First-principles data

Q: What does DD-RSH-CAM give for Ge_Se in MgZnSe₂ (No. 115) (alloy with an ordered atomic arrangement) (remark: this charge state isn't settled)?
A: The distance from the Ge atom to its nearest neighbour, Zn (charge 0) is 2.45 Å, the displacement of the Ge atom from the lattice site (charge 0) is 0.20 Å, the distance from the Ge atom to its nearest neighbour, Zn (charge -1) is 2.39 Å, the displacement of the Ge atom from the lattice site (charge -1) is 0.13 Å, the distance from the Ge atom to its nearest neighbour, Zn (charge -2) is 2.35 Å and the displacement of the Ge atom from the lattice site (charge -2) is 0.11 Å.